Calculated properties

Formula; Symmetry; System; Theory; Remark; Result
CuAl2; I4/mcm, No. 140; O_i-S_i defect pair, θ phase, 96-site supercell, O–S distance 4.91 Å, no common host neighbours, O coordinated by 4 Al and S by 4 Al; PBEsol on rescaled r2SCAN geometries; "not checked against measurements; the lone S has another site of nearly the same energy"; binding energy of the complex (positive if association is favoured) -0.024 eV
bare cubic TaN(100), distorted; -; "N atom (bonded to 2 C and Hf, and to Ta of the surface; one of 3 alike) of intact adsorbed HfCp(NMe2)3, coverage 0.65 per nm²"; r2SCAN ΔSCF on r2SCAN+rVV10 geometries; "not checked against measurements; the thin slab distorts; the surface is metastable, as it has a lower form; the slab is probably too thin, so it may be 0.4 eV off; a bond of the surface opens"; "core-level N 1s binding-energy shift (relative to N bonded to 2 C and Hf in gaseous HfCp(NMe2)3, a mean over 3 such atoms, after adding the adsorbate-free surface's work function) -0.58 eV; initial-state part of the N 1s shift (relative to N bonded to 2 C and Hf in gaseous HfCp(NMe2)3, a mean over 3 such atoms, after adding the adsorbate-free surface's work function) 1.38 eV; final-state (screening) part of the N 1s shift (relative to N bonded to 2 C and Hf in gaseous HfCp(NMe2)3, a mean over 3 such atoms, after adding the adsorbate-free surface's work function) -1.96 eV"
previously adsorbate-free (110) face of rutile-structure SnO2 loaded with 7.0 HF per square nanometer; -; surface unit cell of 1.29 nm²; r2SCAN+rVV10; sensitive to the slab's thickness; "average Bader charge, before surface modification, on surface Sn atoms that receive 1 added F 2.53 e; post-modification mean Bader charge of surface Sn bound to 1 added F 2.65 e; mean Sn–O back-bond length before modification, for back bonds that stay intact, surface Sn bonded to 1 of the added F 2.035 Å; average length of the unbroken Sn–O back bonds after surface modification, for surface Sn atoms with 1 added F attached 2.071 Å"
isolated Mg atom adsorbed on the basal plane of single-layer 1T-PtSe2; -; no reaction with the surface; PBEsol; the same calculation in r2SCAN+rVV10 missed its lab check; adatom binding energy E_b, free-atom reference (positive = bound) 0.96 eV
Pd2Al3; P-3m1, No. 164; D513, (10-11) plane sheared toward [-12-10], other stresses relaxed; r2SCAN; the indices depend on the axes' setting, which may be turned 180° about c from the usual one; "d(Pd–Al) of the most stretched bond at shear strain γ = 17.5% 2.787 Å; d(Pd–Al) of the most stretched bond at shear strain γ = 21% 2.839 Å"
homogeneous gas-phase protolytic reaction between GeCl4 and (CH3)2NNH2 producing GeCl3NHN(CH3)2 and HCl; -; -; transition-state theory with Eckart tunneling on CCSD(T)//ωB97X-D3(BJ); "the same calculation in ωB97M-V missed its lab check on rates; its basis overbinds saddles with such heavy atoms, so the barrier is probably too low"; "log₁₀[k_∞(100 °C)/(cm³ molec⁻¹ s⁻¹)] -23.3; log₁₀[k_∞(200 °C)/(cm³ molec⁻¹ s⁻¹)] -21.6; log₁₀[k_∞(300 °C)/(cm³ molec⁻¹ s⁻¹)] -20.4; log₁₀[k_∞(400 °C)/(cm³ molec⁻¹ s⁻¹)] -19.6"
gaseous NiBrCl; -; -; ωB97M-V//ωB97X-D3(BJ); -; multiplicity of the most stable spin state 3
diamond cubic Si; Fd-3m; Au on Si's site next to interstitial Mn, charge +1, spin 3/2, about C3v symmetry, nucleus: Si with 3 Si at 2.35 to 2.37 Å, 1 Au at 2.50 Å and 1 Mn at 2.72 Å, 2.72 Å from the atom with the most spin, mean of 3 alike; HSE06; "may be spin-contaminated; sensitive to the k-mesh; the isotropic part lacks core polarization"; "²⁹Si Fermi contact term 26.1 MHz; ²⁹Si anisotropic hyperfine parameter b (with A∥ = a + 2b) 8.52 MHz"
the aqueous cleavage of the Si-Si bond of SiH3-SiH3 (a cluster model of silicon) by F⁻; -; 1 further explicit water, etchant at 1 mol/L, associative path; DLPNO-CCSD(T)/CBS//B3LYP-D4 plus ωB97M-V/SMD solvation; "this method missed its lab check; in ωB97M-V/SMD it lies below a neighboring minimum, so is no barrier from that side; with so few waters the separated reactants lie too high, so the etchant seems too reactive"; relative Gibbs energy of TS1 (Si-F formation, 25 °C, separated reactants taken as zero) 24.4 kJ mol⁻¹
the reaction Al(CH3)3Cl* + NiCl* → Al(CH3)2Cl* + Ni(CH3)Cl* on Al-terminated Ni2Al3(10-11); -; -; harmonic transition-state theory on r2SCAN+rVV10//rev-vdW-DF2; "the same calculation in rev-vdW-DF2 missed its lab check on barriers; the barrier may be far too high, as the path may not begin at the reactant's lowest pose; only an estimate, as no saddle converged"; "common logarithm of the rate constant of the forward reaction in s⁻¹ per site, at 200 °C and unit coverages -1.8; common logarithm of the rate constant of the forward reaction in s⁻¹ per site, at 300 °C and unit coverages 0.3; common logarithm of the rate constant of the forward reaction in s⁻¹ per site, at 400 °C and unit coverages 1.7; log10 of the reverse rate constant in s⁻¹ at 300 °C, per site at unit coverages -4.0"
tetragonal GeO2; -; Rh on the Ge site, charge 0, spin 1/2, about D2h symmetry, nucleus: O with 3 Ge at 1.88 to 1.91 Å, 3.93 Å from the atom with the most spin, mean of 8 alike; HSE06; -; "a_iso(¹⁷O) -0.62 MHz; ¹⁷O anisotropic hfi parameter (A∥ − a)/2 -0.59 MHz; ¹⁷O quadrupole coupling constant 8.00 MHz; η_Q 0.09; spin density integrated over the atom's Voronoi cell 0.002 electrons; p-projected spin magnetization within the atom's PAW sphere 0.002 electrons"
gaseous Al(iBu)2; -; name: diisobutylaluminium; G0W0@ωB97X-D3(BJ)//ωB97X-D3(BJ); not checked against measurements; "binding energy of occupied level 13 counted down from the HOMO, degenerate levels counted once 15.0 eV; binding energy of occupied level 14 counted down from the HOMO, degenerate levels counted once 15.7 eV; binding energy of occupied level 15 counted down from the HOMO, degenerate levels counted once 18.6 eV; binding energy of occupied level 16 counted down from the HOMO, degenerate levels counted once 21.5 eV; binding energy of occupied level 17 counted down from the HOMO, degenerate levels counted once 22.2 eV; binding energy of occupied level 18 counted down from the HOMO, degenerate levels counted once 25.2 eV"